Computed values

niobium tungsten molybdenum silicide NbWMoSi6 [Imm2], pressure: 2 GPa by DFT-PBE -> volume per atom 13.9 Å^3/atom